Simulation summary

LuFCl2 in C2/c, at 4 GPa by r2SCAN → volume 18 Å³ per atom
Al2S2Se in Imm2 by MACE-MPA-0+D3(BJ) (machine-learned potential) → volume 22 Å³ per atom
PdTe5 in Cmmm, at 1.5 GPa by r2SCAN+rVV10 → volume 28 Å³ per atom
Cd2Zn3SSe4 in Cm by r2SCAN → volume 24 Å³ per atom